Computed values

Calculations on gaseous CoI3 (name: cobalt triiodide) with r²SCAN-D4//ωB97X-D3(BJ) (remark: not checked against measurements) yield a vertical ionization energy of 8.87 eV, a first adiabatic ionization energy (cation relaxes to a rearranged structure) of 9.20 eV and an electron affinity (adiabatic) of 3.70 eV. With hybrid DFT (HSE06), we obtain for a Si vacancy (V(Si)) in Si (elemental silicon) (minimum-energy configuration at every charge state) (remark: a charge isn't stable at this strain) an ε(+2/+1) − E_VBM at ΔV/V = -1.5% (hydrostatic) of 0.027 eV and a Fermi level above E_V at which the stable charge state changes between +2 and +1, for the lowest-energy defect orientation at -1% strain under uniaxial stress along [110] of -0.104 eV. Calculations on the vacancy-H pair (V(Ga)–H(i)) in CuAu-I ordered In0.5Ga0.5As (In and Ga in alternate (001) planes (the real alloy is mostly random), charge -2, atom: As with 1 Ga at 2.42 Å and 2 In at 2.60 Å, 2.3 Å from the defect) with r²SCAN ΔSCF (remark: such values missed their lab check; one k-point can split like atoms by about 0.3 eV) yield an As 3d core-electron binding energy shift (ΔCEBE) relative to the pristine lattice of -0.99 eV, an initial-state As 3d binding-energy shift with respect to the pristine crystal of -0.97 eV and a ΔE_B(As 3d) due to final-state effects (vs. the pristine host) of -0.02 eV. With r²SCAN+rVV10, we obtain for a single molybdenum adatom on a bare TiC(100) surface (no chemical reaction with the support) (remark: this method missed its lab check) an adatom adsorption energy vs. free atom, sign chosen so that positive means bound of 3.30 eV.